Within r2SCAN, FeB-type EuCu is found to have a formation energy per atom of -0.12 eV atom⁻¹.

Within HSE06, La16Mo7O44(SO4) (space group Cm) is found to have a formation energy per atom of -2.92 eV atom⁻¹.

Within r2SCAN+rVV10, DyMg4O(BO3)3 (space group Cm) is found to have a formation energy per atom of -3.04 eV atom⁻¹.

Within r2SCAN+rVV10, SrCe2Cu4Ge4 (space group Immm) is found to have a formation energy per atom of -0.54 eV atom⁻¹.

Within r2SCAN+U, Sr4Mg4Co3Sn(PO4)8 (space group P1) is found to have a formation energy per atom of -2.71 eV atom⁻¹.

Ba4Sr2Y3Sb3O18 (space group P1) was studied in r2SCAN, where its formation energy per atom equals -2.94 eV atom⁻¹.

Within r2SCAN, SrIrGe3 (space group I4mm) is found to have a formation energy per atom of -0.58 eV atom⁻¹.

B32 NaIn was studied in r2SCAN, where its formation energy per atom equals -0.25 eV atom⁻¹.